Relaxed structures from a DFT study of interstitial Fe at the 30° Shockley partial in Ge (Fd-3m)

They can include metastable forms and reference structures, such as a clean host or a free molecule. Learned potentials proposed many of the starting structures, and made any amorphous part.

The defect in the dipole's cell (FeGe576, charge +1, net moment 3 μB), relaxed in r2SCAN:
577
Lattice="21.4749 -19.7064 0.976 20.3655 19.7064 -0.8394 0 0 16.0607" pbc="T T T"
Ge 12.524 9.413 -0.352
Ge 28.772 10.254 -0.281
Ge 17.228 6.141 -0.162
Ge 26.494 6.963 -0.193
Ge 26.473 9.413 -0.2
Ge 14.861 10.227 -0.213
Ge 14.887 12.698 -0.195
Ge 21.942 2.859 -0.056
Ge 17.28 3.683 -0.095
Ge 24.243 3.686 -0.085
Ge 24.189 6.14 -0.138
Ge 19.549 6.956 -0.135
Ge 19.53 9.414 -0.148
Ge 21.849 10.232 -0.145
Ge 21.856 12.69 -0.113
Ge 17.227 13.51 -0.121
Ge 24.171 13.513 -0.142
Ge 17.298 15.971 -0.065
Ge 24.207 15.97 -0.075
Ge 19.634 16.81 -0.024
Ge 19.744 -0.418 0.084
Ge 15.2 0.402 0.071
Ge 22.042 0.404 0.059
Ge 12.935 -0.431 0.152
Ge 12.97 -2.902 0.285
Ge 26.878 -2.86 0.257
Ge 29.298 -6.96 0.429
Ge 31.553 -3.577 0.365
Ge 10.748 -6.302 0.459
Ge 31.624 -6.082 0.492
Ge 10.741 -3.896 0.459
Ge 8.411 -7.022 0.584
Ge 6.143 -2.896 0.703
Ge 34.024 -2.816 0.866
Ge 6.204 -0.411 0.878
Ge 3.948 0.428 0.977
Ge 41.298 -0.424 1.111
Ge 39.017 0.428 1.167
Ge 4.233 2.886 1.203
Ge 6.603 3.685 1.282
Ge 34.267 -0.379 1.362
Ge 6.647 6.153 1.367
Ge 34.564 3.772 1.497
Ge 34.585 6.211 1.54
Ge 8.998 6.934 1.579
Ge 11.352 10.239 1.627
Ge 32.259 3.004 1.715
Ge 13.715 6.132 1.746
Ge 29.958 7.013 1.67
Ge 29.944 9.451 1.694
Ge 9.6 -0.655 1.793
Ge 11.435 2.808 1.752
Ge 13.755 3.666 1.831
Ge 27.666 6.158 1.802
Ge 16.043 6.954 1.829
Ge 16.035 9.418 1.81
Ge 25.315 10.227 1.818
Ge 25.315 12.676 1.845
Ge 18.459 2.86 1.937
Ge 25.416 2.868 1.922
Ge 20.771 3.679 1.94
Ge 27.708 3.705 1.854
Ge 20.715 6.135 1.882
Ge 23.027 6.954 1.871
Ge 23.005 9.408 1.859
Ge 18.363 10.233 1.857
Ge 18.38 12.694 1.891
Ge 20.706 13.517 1.905
Ge 30.096 -0.377 2.005
Ge 25.548 0.412 2.012
Ge 20.757 15.975 1.98
Ge 23.079 16.807 1.958
Ge 16.286 -0.421 2.132
Ge 23.249 -0.418 2.055
Ge 11.749 0.381 2.132
Ge 18.586 0.406 2.089
Ge 18.768 -16.808 2.191
Ge 21.091 -15.983 2.172
Ge 21.138 -13.526 2.247
Ge 21.063 -3.691 2.205
Ge 16.42 -2.877 2.223
Ge 23.374 -2.871 2.208
Ge 16.526 -12.685 2.306
Ge 23.464 -12.71 2.263
Ge 16.524 -10.236 2.332
Ge 23.476 -10.249 2.295
Ge 18.835 -9.419 2.291
Ge 25.805 -9.439 2.342
Ge 18.81 -6.965 2.278
Ge 25.782 -6.976 2.323
Ge 14.172 -6.165 2.346
Ge 21.123 -6.147 2.266
Ge 14.128 -3.711 2.291
Ge 28.055 -3.693 2.313
Ge 28.109 -6.154 2.406
Ge 9.582 -3.011 2.433
Ge 30.363 -2.812 2.361
Ge 32.245 0.648 2.365
Ge 30.485 -10.283 2.507
Ge 11.896 -9.459 2.456
Ge 11.882 -7.021 2.479
Fe 32.913 -4.366 2.455
Ge 32.84 -6.962 2.592
Ge 7.256 -6.217 2.611
Ge 7.278 -3.779 2.655
Ge 35.236 -6.179 2.806
Ge 7.579 0.373 2.802
Ge 37.676 -2.866 2.934
Ge 35.323 -3.699 2.957
Ge 2.833 -0.427 2.978
Ge 0.549 0.418 3.04
Ge 37.908 -0.412 3.175
Ge 35.644 0.405 3.283
Ge 7.801 2.821 3.272
Ge 35.701 2.893 3.451
Ge 10.176 6.076 3.624
Ge 33.43 7.013 3.567
Ge 10.173 3.579 3.686
Ge 31.098 3.888 3.69
Ge 31.092 6.295 3.689
Ge 12.511 6.932 3.724
Ge 12.52 9.42 3.683
Ge 28.789 10.237 3.733
Ge 26.505 6.968 3.819
Ge 26.479 9.419 3.814
Ge 14.859 10.227 3.81
Ge 14.95 2.851 3.883
Ge 28.868 2.895 3.858
Ge 17.273 3.676 3.922
Ge 24.252 3.684 3.928
Ge 17.22 6.136 3.855
Ge 24.2 6.139 3.875
Ge 19.543 6.953 3.881
Ge 19.529 9.412 3.867
Ge 21.848 10.234 3.869
Ge 14.887 12.697 3.868
Ge 21.863 12.692 3.9
Ge 17.223 13.516 3.903
Ge 24.181 13.514 3.87
Ge 24.228 15.973 3.935
Ge 28.9 0.424 3.986
Ge 21.95 2.862 3.957
Ge 17.275 15.977 3.992
Ge 19.614 16.81 4.003
Ge 19.793 -0.415 4.086
Ge 26.636 -0.412 4.072
Ge 15.074 0.399 4.12
Ge 22.091 0.407 4.061
Ge 22.22 -16.816 4.172
Ge 17.639 -15.977 4.227
Ge 24.561 -15.989 4.196
Ge 17.592 -3.696 4.231
Ge 24.548 -3.698 4.241
Ge 19.894 -2.87 4.202
Ge 12.767 -0.457 4.231
Ge 17.672 -13.52 4.294
Ge 24.618 -13.528 4.274
Ge 19.987 -12.702 4.265
Ge 26.958 -12.72 4.341
Ge 19.991 -10.244 4.296
Ge 15.367 -9.421 4.349
Ge 22.311 -9.428 4.299
Ge 15.344 -6.972 4.341
Ge 22.286 -6.97 4.284
Ge 24.606 -6.155 4.314
Ge 17.649 -6.149 4.286
Ge 12.971 -2.904 4.307
Ge 26.86 -2.861 4.28
Ge 13.068 -10.262 4.432
Ge 26.98 -10.251 4.365
Ge 29.311 -6.962 4.438
Ge 29.322 -9.444 4.491
Ge 10.7 -6.173 4.484
Ge 10.683 -3.711 4.491
Ge 31.695 -3.609 4.503
Ge 8.407 -7.022 4.601
Ge 31.658 -6.135 4.585
Ge 6.187 -2.926 4.708
Ge 6.401 -0.459 4.824
Ge 34.116 -2.845 4.942
Ge 4.1 0.407 4.941
Ge 32.314 0.645 4.926
Ge 41.233 -0.425 5.174
Ge 4.255 2.876 5.207
Ge 34.453 -0.404 5.268
Ge 38.95 0.422 5.256
Ge 6.617 3.675 5.277
Ge 6.656 6.146 5.373
Ge 34.587 3.781 5.48
Ge 34.593 6.217 5.549
Ge 32.292 2.998 5.598
Ge 9.002 6.932 5.591
Ge 29.953 7.018 5.737
Ge 29.943 9.455 5.737
Ge 11.347 10.254 5.664
Ge 11.404 2.79 5.783
Ge 13.703 6.121 5.767
Ge 27.661 6.159 5.824
Ge 16.036 6.943 5.847
Ge 16.034 9.407 5.828
Ge 25.314 10.225 5.833
Ge 30.263 -0.35 5.912
Ge 18.464 2.861 5.949
Ge 25.412 2.869 5.946
Ge 13.737 3.649 5.851
Ge 27.703 3.706 5.863
Ge 20.717 6.136 5.894
Ge 23.029 6.954 5.881
Ge 23.003 9.408 5.872
Ge 18.363 10.228 5.871
Ge 18.386 12.69 5.905
Ge 25.309 12.673 5.866
Ge 20.712 13.515 5.917
Ge 20.773 3.68 5.952
Ge 20.765 15.974 5.99
Ge 23.09 16.808 5.964
Ge 16.324 -0.422 6.097
Ge 23.222 -0.419 6.104
Ge 18.613 0.408 6.07
Ge 25.512 0.413 6.077
Ge 18.757 -16.811 6.221
Ge 21.083 -15.982 6.196
Ge 21.06 -3.692 6.224
Ge 16.425 -2.878 6.229
Ge 23.369 -2.872 6.228
Ge 21.134 -13.524 6.267
Ge 16.533 -12.681 6.315
Ge 23.46 -12.703 6.282
Ge 16.526 -10.232 6.346
Ge 23.478 -10.242 6.311
Ge 18.837 -9.418 6.309
Ge 18.808 -6.964 6.298
Ge 25.798 -6.964 6.336
Ge 21.12 -6.148 6.285
Ge 14.134 -3.715 6.311
Ge 28.092 -3.668 6.317
Ge 11.574 0.354 6.255
Ge 11.897 -9.463 6.443
Ge 25.81 -9.429 6.361
Ge 11.886 -7.027 6.442
Ge 14.178 -6.168 6.353
Ge 28.131 -6.139 6.418
Ge 30.419 -2.783 6.406
Ge 30.492 -10.288 6.528
Ge 32.856 -6.969 6.622
Ge 7.248 -6.223 6.633
Ge 9.549 -3 6.582
Ge 7.255 -3.787 6.704
Ge 35.193 -6.169 6.836
Ge 2.902 -0.425 6.936
Ge 7.392 0.411 6.927
Ge 35.251 -3.704 6.954
Ge 37.601 -2.882 6.987
Ge 0.617 0.417 7.011
Ge 37.747 -0.413 7.245
Ge 9.529 -0.649 7.257
Ge 7.764 2.843 7.305
Ge 35.448 0.456 7.371
Ge 35.658 2.923 7.477
Ge 10.167 6.08 7.644
Ge 33.433 7.014 7.581
Ge 10.154 3.586 7.708
Ge 31.156 3.705 7.689
Ge 31.14 6.167 7.695
Ge 12.507 6.929 7.744
Ge 12.52 9.411 7.699
Ge 28.772 10.254 7.748
Ge 26.493 6.964 7.836
Ge 26.473 9.413 7.83
Ge 14.859 10.225 7.822
Ge 29.068 0.45 7.943
Ge 14.965 2.852 7.895
Ge 28.868 2.898 7.867
Ge 17.28 3.683 7.936
Ge 24.243 3.686 7.945
Ge 17.228 6.14 7.87
Ge 24.189 6.14 7.891
Ge 19.548 6.956 7.896
Ge 19.53 9.414 7.884
Ge 21.849 10.233 7.886
Ge 14.892 12.693 7.861
Ge 21.856 12.691 7.919
Ge 17.228 13.514 7.913
Ge 24.171 13.513 7.889
Ge 21.941 2.86 7.974
Ge 17.293 15.975 7.995
Ge 24.206 15.97 7.957
Ge 19.629 16.809 8.014
Ge 19.744 -0.418 8.114
Ge 26.762 -0.41 8.053
Ge 15.199 0.403 8.101
Ge 22.042 0.405 8.088
Ge 22.237 -16.817 8.181
Ge 17.617 -15.978 8.249
Ge 24.575 -15.99 8.2
Ge 17.583 -3.694 8.248
Ge 19.884 -2.872 8.219
Ge 12.935 -0.431 8.182
Ge 17.662 -13.52 8.312
Ge 24.625 -13.529 8.282
Ge 19.981 -12.702 8.283
Ge 19.993 -10.244 8.311
Ge 22.313 -9.425 8.315
Ge 22.294 -6.966 8.298
Ge 17.638 -6.149 8.304
Ge 24.617 -6.15 8.326
Ge 24.563 -3.69 8.251
Ge 12.97 -2.902 8.315
Ge 26.886 -2.862 8.289
Ge 26.966 -12.726 8.35
Ge 26.985 -10.254 8.378
Ge 13.051 -10.245 8.448
Ge 15.361 -9.427 8.365
Ge 15.332 -6.977 8.359
Ge 29.322 -9.438 8.503
Ge 29.326 -6.954 8.456
Ge 10.748 -6.303 8.49
Ge 10.741 -3.897 8.489
Ge 31.679 -3.6 8.487
Ge 8.411 -7.022 8.614
Ge 31.66 -6.096 8.566
Ge 6.142 -2.896 8.733
Ge 34.044 -2.83 8.932
Ge 6.204 -0.411 8.909
Ge 3.948 0.427 9.008
Ge 41.297 -0.425 9.144
Ge 39.014 0.42 9.208
Ge 4.233 2.885 9.234
Ge 6.603 3.685 9.313
Ge 34.265 -0.381 9.387
Ge 6.647 6.152 9.398
Ge 34.564 3.773 9.529
Ge 34.585 6.211 9.57
Ge 8.996 6.935 9.61
Ge 32.259 3.006 9.745
Ge 29.957 7.014 9.7
Ge 29.944 9.452 9.724
Ge 11.347 10.262 9.671
Ge 9.6 -0.655 9.823
Ge 11.435 2.807 9.783
Ge 13.715 6.131 9.779
Ge 27.666 6.16 9.831
Ge 16.035 9.415 9.843
Ge 25.316 10.227 9.848
Ge 13.755 3.666 9.862
Ge 27.707 3.707 9.881
Ge 20.715 6.135 9.913
Ge 16.043 6.952 9.861
Ge 23.027 6.954 9.901
Ge 23.005 9.408 9.889
Ge 18.362 10.233 9.888
Ge 18.381 12.695 9.923
Ge 25.315 12.676 9.876
Ge 20.706 13.516 9.937
Ge 30.093 -0.386 10.038
Ge 25.547 0.412 10.04
Ge 18.459 2.86 9.967
Ge 25.416 2.868 9.951
Ge 20.771 3.679 9.97
Ge 20.757 15.975 10.014
Ge 23.079 16.806 9.99
Ge 23.249 -0.417 10.085
Ge 18.586 0.406 10.12
Ge 18.767 -16.813 10.226
Ge 21.089 -15.985 10.204
Ge 21.063 -3.691 10.235
Ge 23.375 -2.871 10.235
Ge 16.286 -0.421 10.162
Ge 11.749 0.381 10.163
Ge 21.138 -13.527 10.278
Ge 16.526 -12.684 10.337
Ge 23.465 -12.709 10.294
Ge 23.478 -10.248 10.325
Ge 18.836 -9.419 10.322
Ge 18.81 -6.965 10.308
Ge 21.123 -6.147 10.296
Ge 14.128 -3.711 10.321
Ge 28.08 -3.682 10.34
Ge 16.42 -2.877 10.254
Ge 16.524 -10.235 10.362
Ge 25.808 -9.435 10.372
Ge 25.794 -6.971 10.351
Ge 14.172 -6.165 10.376
Ge 28.122 -6.148 10.432
Ge 30.399 -2.816 10.405
Ge 32.241 0.65 10.383
Ge 30.492 -10.285 10.54
Ge 11.896 -9.459 10.486
Ge 11.882 -7.021 10.51
Ge 9.583 -3.011 10.463
Ge 32.847 -6.958 10.606
Ge 7.256 -6.218 10.642
Ge 7.278 -3.779 10.685
Ge 35.193 -6.168 10.823
Ge 7.58 0.373 10.832
Ge 35.247 -3.701 10.914
Ge 37.613 -2.895 10.981
Ge 2.833 -0.427 11.009
Ge 0.549 0.417 11.072
Ge 37.896 -0.436 11.207
Ge 35.64 0.403 11.309
Ge 7.801 2.821 11.302
Ge 35.699 2.889 11.481
Ge 33.43 7.014 11.598
Ge 10.173 3.58 11.716
Ge 31.098 3.891 11.718
Ge 10.176 6.077 11.654
Ge 31.092 6.297 11.72
Ge 12.517 9.419 11.708
Ge 12.511 6.933 11.757
Ge 26.505 6.969 11.849
Ge 26.479 9.419 11.845
Ge 14.854 10.234 11.836
Ge 28.789 10.237 11.763
Ge 14.951 2.85 11.914
Ge 28.866 2.903 11.885
Ge 17.221 6.135 11.885
Ge 24.2 6.139 11.905
Ge 19.543 6.952 11.912
Ge 19.53 9.411 11.896
Ge 21.849 10.233 11.9
Ge 14.878 12.705 11.866
Ge 21.864 12.691 11.93
Ge 17.217 13.516 11.933
Ge 24.182 13.513 11.901
Ge 28.894 0.435 12.007
Ge 21.95 2.862 11.987
Ge 17.273 3.675 11.953
Ge 24.252 3.684 11.958
Ge 17.269 15.977 12.014
Ge 24.23 15.972 11.965
Ge 19.608 16.808 12.035
Ge 19.794 -0.415 12.116
Ge 26.634 -0.41 12.1
Ge 22.091 0.407 12.091
Ge 22.22 -16.817 12.203
Ge 24.56 -15.989 12.226
Ge 19.895 -2.87 12.231
Ge 15.074 0.398 12.151
Ge 17.636 -15.978 12.257
Ge 17.671 -13.521 12.324
Ge 24.618 -13.527 12.305
Ge 19.987 -12.702 12.295
Ge 19.991 -10.244 12.326
Ge 22.311 -9.428 12.328
Ge 22.288 -6.97 12.313
Ge 24.609 -6.156 12.34
Ge 17.649 -6.149 12.317
Ge 17.593 -3.696 12.261
Ge 24.548 -3.698 12.267
Ge 12.971 -2.904 12.338
Ge 26.859 -2.86 12.297
Ge 12.767 -0.457 12.261
Ge 26.958 -12.718 12.371
Ge 26.982 -10.249 12.394
Ge 15.367 -9.42 12.379
Ge 15.344 -6.971 12.371
Ge 13.068 -10.262 12.462
Ge 29.322 -9.437 12.516
Ge 29.33 -6.954 12.466
Ge 10.7 -6.173 12.514
Ge 10.683 -3.711 12.521
Ge 31.698 -3.608 12.467
Ge 8.407 -7.022 12.631
Ge 31.668 -6.101 12.566
Ge 6.188 -2.926 12.738
Ge 34.078 -2.851 12.913
Ge 6.402 -0.459 12.854
Ge 32.313 0.647 12.946
Ge 4.101 0.407 12.972
Ge 41.229 -0.426 13.204
Ge 4.256 2.876 13.237
Ge 34.445 -0.419 13.289
Ge 38.945 0.417 13.277
Ge 6.617 3.676 13.307
Ge 6.656 6.146 13.402
Ge 34.587 3.779 13.509
Ge 32.291 2.997 13.626
Ge 34.593 6.216 13.579
Ge 9.002 6.934 13.619
Ge 11.342 10.266 13.683
Ge 11.404 2.79 13.813
Ge 13.704 6.119 13.795
Ge 29.953 7.019 13.768
Ge 29.943 9.455 13.768
Ge 30.254 -0.331 13.933
Ge 13.738 3.648 13.881
Ge 27.702 3.708 13.893
Ge 20.717 6.136 13.925
Ge 27.661 6.161 13.855
Ge 16.036 6.945 13.876
Ge 23.029 6.953 13.911
Ge 16.033 9.411 13.851
Ge 23.004 9.407 13.902
Ge 18.363 10.227 13.9
Ge 25.314 10.224 13.864
Ge 18.385 12.688 13.929
Ge 25.31 12.673 13.897
Ge 20.711 13.514 13.947
Ge 18.464 2.861 13.98
Ge 25.412 2.869 13.976
Ge 20.774 3.68 13.983
Ge 20.769 15.973 14.014
Ge 23.093 16.808 13.993
Ge 16.325 -0.423 14.128
Ge 23.222 -0.418 14.134
Ge 18.614 0.407 14.101
Ge 25.51 0.414 14.106
Ge 18.754 -16.815 14.249
Ge 21.08 -15.984 14.226
Ge 21.132 -13.525 14.297
Ge 16.532 -12.68 14.345
Ge 23.459 -12.704 14.312
Ge 23.476 -10.243 14.34
Ge 18.837 -9.418 14.338
Ge 18.808 -6.964 14.328
Ge 21.12 -6.148 14.314
Ge 14.134 -3.714 14.342
Ge 21.061 -3.692 14.254
Ge 28.071 -3.669 14.343
Ge 16.425 -2.878 14.26
Ge 23.37 -2.872 14.255
Ge 30.384 -2.771 14.322
Ge 11.574 0.354 14.286
Ge 16.526 -10.232 14.376
Ge 25.808 -9.43 14.388
Ge 25.797 -6.965 14.364
Ge 14.178 -6.168 14.384
Ge 28.129 -6.139 14.437
Ge 11.897 -9.463 14.474
Ge 11.886 -7.027 14.473
Ge 30.491 -10.286 14.552
Ge 32.844 -6.953 14.617
Ge 9.55 -3 14.613
Ge 7.249 -6.224 14.663
Ge 7.255 -3.787 14.735
Ge 35.184 -6.165 14.843
Ge 35.224 -3.699 14.938
Ge 37.585 -2.88 15.004
Ge 2.902 -0.424 14.965
Ge 0.617 0.417 15.039
Ge 7.392 0.411 14.957
Ge 9.529 -0.649 15.287
Ge 37.745 -0.413 15.271
Ge 7.764 2.844 15.335
Ge 35.442 0.446 15.39
Ge 35.653 2.915 15.506
Ge 33.433 7.014 15.611
Ge 10.154 3.586 15.737
Ge 31.157 3.703 15.718
Ge 10.167 6.08 15.672
Ge 31.14 6.166 15.726
Ge 12.507 6.929 15.771
Ge 14.966 2.851 15.925
Ge 28.867 2.9 15.898
Ge 29.066 0.453 15.97
Ge 26.76 -0.408 16.084
Ge 22.236 -16.817 16.21
Ge 24.574 -15.991 16.23
Ge 19.886 -2.872 16.249
Ge 17.613 -15.981 16.276
Ge 17.659 -13.522 16.341
Ge 24.624 -13.53 16.312
Ge 19.979 -12.704 16.313
Ge 19.991 -10.245 16.341
Ge 22.312 -9.427 16.345
Ge 22.293 -6.967 16.328
Ge 17.638 -6.149 16.334
Ge 17.584 -3.694 16.278
Ge 24.557 -3.691 16.283
Ge 26.964 -12.728 16.38
Ge 26.979 -10.257 16.406
Ge 15.361 -9.428 16.396
Ge 15.333 -6.977 16.389
Ge 24.615 -6.15 16.354
Ge 13.051 -10.245 16.478
Ge 29.317 -9.444 16.528
